## low quartz (SiO2), Zn at an interstitial site (Zn_i)
r2SCAN with HSE06 band edges results
remark: a lower state may be missing; the host's gap may be too narrow; the carriers probably lie mostly on the host's atoms
(0/-2) defect level above the top of the valence band: 6.97 eV
(0/-2) defect level below the bottom of the conduction band: 0.82 eV

## a-InGaZnO4 at a low density of 4.75 g/cm³, O atom (bonded to 2 In and 1 Ga at 1.88 to 2.20 Å), melt-quench model no. 2, without defects
LAK on r2SCAN geometries results
remark: such values missed their lab check; a learned potential made the glass
¹⁷O quadrupolar coupling constant C_Q: 4.72 MHz

## a shorted capacitor of tetragonal (P4mm) PbTiO3 (001) between SrO-ended SrRuO3(001) electrodes, 17 cation planes thick, ending in TiO2, at -1% biaxial strain, cubic perovskite SrRuO3 strained to fit the film, abrupt single-domain model
RPBE on r2SCAN+rVV10 geometries results
remark: the same calculation in r2SCAN+rVV10 missed its lab check; sensitive to spin; carriers spilled into the film in r2SCAN+rVV10, so barriers and fields reflect a pinned band edge, not the interface; includes any change in the interface's bonding
n-type SBH difference between polarization states (away from minus toward the electrode): 1.54 eV

## second intermediate in the aqueous cleavage of the Si-Si bond of Si(OH)3-SiH2OH (a cluster model of silicon) by F⁻, 3 further explicit waters, etchant at 1 mol/L, associative path; at this point: with the bond broken and a new group on the center
B3LYP-D4/C-PCM results
distance between the central Si and the leaving Si: 4.372 angstrom
d(Si–F) of the new bond: 1.612 angstrom
angle between the newly formed bond and the leaving-group bond: 161 deg

## zinc-blende GaP (F-43m), complex of Zn at the Ga position and O at the P position (ZnGa–OP), spin-polarized, total moment 1 μB at charge state -1 and 0 μB at charge state -2
DFT (r2SCAN) results
remark: one charge is never the lowest (negative U); the pair isn't bound at some charges; this method missed its lab check
(-1/-2) defect level above the top of the valence band: 1.61 eV
(-1/-2) defect level below the bottom of the conduction band: 0.23 eV

## a Si dangling bond (backed by two Si and one O) near the interface of HfO2/SiO2 on Si(001), 0.5 Å into the Si from interface 4, the lower (001) face of Si against SiO2, total charge 0, reaction: Si-H → bare Si + H in a nearby bond
r2SCAN + transition-state theory with a kT/h prefactor results
remark: one path at one site in one model; the bonds that change differ from those named; the same calculation in HSE06 missed its lab check
log10 of the forward rate constant (s⁻¹) from the ZPE-corrected barrier at 125 °C: -21.4
log10 of the forward rate constant (s⁻¹) from the ZPE-corrected barrier at 400 °C: -7.2
zero-point-corrected log10 of the reverse reaction rate in s⁻¹ at 125 °C: 1.3
zero-point-corrected log10 of the reverse reaction rate in s⁻¹ at 400 °C: 6.3

## gas-phase reaction Hf(nBu)Cl3 → HfCl3 + nBu
a collision-limit estimate on PBE0-D3(BJ) results
remark: not checked against measurements
log10 of an upper bound on the high-pressure rate constant in s⁻¹ at 200 °C: -13.4
log10 of an upper bound on the high-pressure rate constant in s⁻¹ at 300 °C: -7.6
log10 of an upper bound on the high-pressure rate constant in s⁻¹ at 400 °C: -3.6

## Cu_5/CH3–Si(111) (one CH3 on each top-layer Si atom), most stable configuration found, no reaction with the surface
rev-vdW-DF2 results
remark: the same calculation in r2SCAN+rVV10 missed its lab check; an atom lies within the surface; may include a change of the surface itself; includes the cost of raising sunken adatoms to the surface
binding energy per atom relative to isolated adatoms (positive = bound): 0.08 eV
ΔE for detaching one adatom to infinite separation on the surface: 0.38 eV

## aqueous-phase scission of the silicon–oxygen bond in Si(OH)3-OSiF3 (a molecular model for SiO2) by the OH⁻ ion, 3 added explicit waters, c(etchant) = 1 mol/L, associative path instead of the lowest path located
ωB97M-V/SMD//B3LYP-D4 results
remark: this method missed its lab check
maximum Gibbs energy rise from the reactants or any minimum to a later transition state at 25 °C: 61.7 kJ/mol

## clean molybdenum (110) surface, reaction Mo(NMe2)4 → Mo(NMe2)3* + NMe2* (Mo(NMe2)4 = tetrakis(dimethylamido)molybdenum), lateral cell area: 1.12 nm²
r2SCAN+rVV10 results
remark: other bonds change too
q_B(reacting N, TS) from Bader charge analysis: -1.15 e

## ZB GaAs, Ca at the Ga position (CaGa), defects of charge -1 at 1 × 10²⁰ cm⁻³, no scattering by free electrons or holes
HSE06 (partly with r2SCAN force constants) + T-matrix and Boltzmann transport results
remark: the same calculation in r2SCAN missed its lab check on dopants that give free carriers; the defect's scattering is probably a little low; from a small supercell, whose images affect the defect strongly
lattice thermal conductivity κ_L at room temperature including only the force-constant perturbation of the defect: 21.8 W/m-K

## rock-salt NbC
RPBE results
remark: not checked against measurements
ρ₀λ figure of merit in the constant-mean-free-path approximation: 7.26 ×10⁻¹⁶ Ω m²

## polar orthorhombic (Pca21) ZrO2 with La on 6.25% of the cation sites and compensating vacancies on 1.56% of the O sites, (001) film at +3% biaxial strain, one quasi-random Zr30La2O63 cell
r2SCAN+rVV10 results
ECN of La: 6.6
average bond distance of La to its bonded neighbors: 2.420 angstrom
ECN of Zr: 6.2
average bond distance of Zr to its bonded neighbors: 2.149 angstrom
ECN of O: 3.1
average bond distance of O to its bonded neighbors: 2.157 angstrom

## isolated neutral Ne–K atom pair, lowest state identified, atoms colliding head-on, vs. initial relative kinetic energy
scalar-relativistic PBE0 results
remark: not checked against measurements
distance of closest approach r_0 at E = 1 eV: 2.022 angstrom
distance of closest approach r_0 at E = 3 eV: 1.751 angstrom
distance of closest approach r_0 at E = 10 eV: 1.450 angstrom
distance of closest approach r_0 at E = 30 eV: 1.147 angstrom
distance of closest approach r_0 at E = 100 eV: 0.811 angstrom
distance of closest approach r_0 at E = 300 eV: 0.592 angstrom

## adsorbate-free Ru(0001), band of the Mo-O stretch of O bonded to Mo and Ru (one mode per cell) at the reacting site after the step MoOCl4 → MoOCl3* + Cl*, lateral cell size 1.0 nm²
rev-vdW-DF2 results
remark: such values missed their lab check in r2SCAN+rVV10; the product may have lower forms
harmonic vibrational wavenumber ν̃: 739 cm⁻¹

## O_Te–V_Te complex with both defects in the same Te plane of free-standing monolayer 2H-MoTe2
hybrid DFT (HSE06) results
remark: the defect holds the carrier little better than the perfect sheet does; such values missed their lab check
(-1/-2) defect level above the top of the valence band: 1.92 eV
(-1/-2) defect level below the bottom of the conduction band: -0.35 eV
vacuum-aligned ε(-1/-2): -3.30 eV

## aqueous SiF2O(SiH2O)2 + HF ring-opening reaction (Si–O scission at SiF2-O, cluster model of strained SiO2), with 3 extra explicit water molecules and 1 M etchant, via an associative route
ωB97M-V/SMD//B3LYP-D4 results
remark: this method missed its lab check; the change with temperature is unreliable
maximum Gibbs energy rise from the reactants or any minimum to a later transition state at 80 °C: 50.9 kJ/mol
log10 of the Eyring rate constant per bond (s⁻¹) at 80 °C and 1 M etchant: 5.3

## gaseous GeCl2(C2H4), name: dichloro(ethylene)germanium
ωB97M-V//ωB97X-D3(BJ) results
C 2p contribution to the orbital occupied by the extra electron at the optimized anion geometry: 71 %
Ge 4p contribution to the orbital occupied by the extra electron at the optimized anion geometry: 17 %
H 1s contribution to the orbital occupied by the extra electron at the optimized anion geometry: 4 %
RMS orbital radius of the additional electron in the relaxed negative ion: 2.0 angstrom

## unsupported w-GaN(10-10) film (P6_3mc, 8 cation layers), no adsorbates
r2SCAN+rVV10 results
remark: not checked against measurements; the k-mesh can miss a band edge
energy from the valence band maximum to the vacuum level (average of both surfaces): 5.93 eV
electron affinity referenced to the mean vacuum level of the two surfaces: 3.92 eV
theoretical electronic band gap (counting any surface states): 2.01 eV

## gaseous AsH(vinyl), name: hydrido(vinyl)arsenic
ωB97M-V without VV10//ωB97X-D3(BJ) results
remark: not checked against measurements
isotropic static electronic polarizability: 9.00 Å3

## gas-phase negative ion formation via e⁻ + SiF3(NH2) → SiF2(NH2) + F⁻
B2GP-PLYP-D3(BJ)//ωB97X-D3(BJ) results
remark: not checked against measurements
thermochemical onset at 0 K: 3.61 eV

## Ru_Ir defect 2.2 Å below the Ir(111) surface
r2SCAN+rVV10 on rescaled rev-vdW-DF2 geometries results
remark: the same calculation in rev-vdW-DF2 missed its lab check on pure metals
substitution energy E_sub (Ru on the Ir site, elemental solid reference states): -0.32 eV
impurity segregation energy, E(this site) − E(same site type 4.4 Å deep): -0.14 eV

## gas-phase dissociative electron attachment e⁻ + LaCl3(NHMe2) → LaCl3⁻ + HNMe2
ωB97M-V//ωB97X-D3(BJ) results
remark: not checked against measurements
thermochemical onset at 0 K: 0.08 eV

## surface reaction Ta(HN(CH3)2)(NH2)(ads) → Ta(NH2)(ads) + HN(CH3)2(ads) on N-terminated ε-TaN(10-11)
rev-vdW-DF2 results
remark: this method missed its lab check; the barrier may be too low, as DFT didn't follow the whole path
activation energy from the adsorbed reactant: 1.11 eV

## epitaxial Re strained to the in-plane lattice of Rh(110), 1-monolayer film
r2SCAN+rVV10 results
remark: the slab's magnetism may be an artefact
workfunction: 4.46 eV
min. distance, first deposited layer to substrate rhodium atoms: 2.53 angstrom
first-layer Bader charge per atom: 0.32 e
surface-layer spin moment per atom, magnitude, from Hirshfeld analysis: 0.00 μ_B
top-layer d-band center, ε_d − E_F: -1.09 eV

## SiC (P63mc), interstitial Cu at the double Shockley stacking fault (6,2) on (0001), 4H host, Zhdanov sequence running toward the Si-terminated surface, +1 charge state, energy zero at its ground-state bulk site on the polar SF's lower-energy side
r2SCAN (VASP) results
remark: not checked against measurements; uncertain by about 0.01 eV from the potential step across the fault
relative energy of the site coordinated by 4 C, 4.7 Å from the fault centre towards the anion-terminated face: 0.009 eV
relative energy of the site coordinated by 4 Si and 6 C atoms, 4.7 Å from the fault centre towards the cation-terminated face: 1.831 eV
relative energy of the site coordinated by 3 C, 12.2 Å from the fault centre towards the anion-terminated face: 0.320 eV
defect site energy at a distance of 12.9 Å from the central plane of the fault in the cation-face direction (coordination: 3 C): 0.578 eV
relative energy of the site coordinated by 4 Si and 6 C atoms, 14.8 Å from the fault centre towards the cation-terminated face: 1.870 eV

## c-In2O3, complex of C at the O position and C at the O position (CO–CO), ground-state configuration in each charge state
hybrid DFT (HSE06) results
remark: not checked against measurements
shift of the defect formation energy on -1.5% hydrostatic volume change, q = +4, Fermi level pinned at the valence band maximum: 356 meV
shift of the defect formation energy on +1.5% hydrostatic volume change, q = +4, Fermi level pinned at the valence band maximum: -359 meV
change in defect formation energy at -2% biaxial strain in the (001) plane, most favorable orientation, charge state +4, Fermi level at the VBM: 576 meV
change in defect formation energy at +2% biaxial strain in the (001) plane, most favorable orientation, charge state +4, Fermi level at the VBM: -437 meV
strain-induced shift in formation energy for the lowest-energy defect orientation, uniaxial stress along [110], -1% strain, q = +4, E_F = E_VBM: 83 meV
strain-induced shift in formation energy for the lowest-energy defect orientation, uniaxial stress along [110], +1% strain, q = +4, E_F = E_VBM: -101 meV

## added Ru atom in a-SiOCN (11% H), charge state q = +3, electron chemical potential at midgap, average over the cells' most stable sites
DFT (r2SCAN) results
remark: not checked against measurements; the glass is a bond-switching model
dissolution energy relative to bulk Ru: 9.40 eV
solution energy relative to an isolated Ru atom: 3.13 eV

## gas-phase ion-pair formation e⁻ + Hf(OMe)4(AsH3) → Hf(OMe)4⁻ + AsH3⁺ + e⁻
B2GP-PLYP-D3(BJ)//ωB97X-D3(BJ) results
remark: not checked against measurements
thermochemical onset at 0 K: 10.64 eV

## elementary step HN(CH3)2* → N(CH3)2* + H* at the Al/Co-terminated (110) surface of CoAl
rev-vdW-DF2 results
remark: not checked against measurements
ΔE of reaction with adsorbates at infinite separation: -0.33 eV

## gas-phase ion-pair formation e⁻ + Hf(NMe2)2(NEtMe) → Hf(NMe2)(NEtMe)⁺ (rearranged) + NMe2⁻ + e⁻
PBE0-D3(BJ)//ωB97X-D3(BJ) results
remark: not checked against measurements
thermochemical onset at 0 K: 8.76 eV

## gas-phase dissociative electron attachment e⁻ + Ge(O)Me → GeMe + O⁻
CCSD(T)//ωB97X-D3(BJ) results
remark: not checked against measurements
thermochemical onset at 0 K: 3.30 eV